crystal  space group  theory  result
Ga6Y2Ca  P6/mmm  DFT (r2SCAN)  average partial charge on calcium by Bader partitioning 1.39 e; average partial charge on yttrium by Bader partitioning 1.66 e; average partial charge on gallium by Bader partitioning -0.79 e
RbGeI3  Pnma  r2SCAN+rVV10  average partial charge on rubidium by Bader partitioning 0.83 e; average partial charge on germanium by Bader partitioning 0.77 e; average partial charge on iodine by Bader partitioning -0.53 e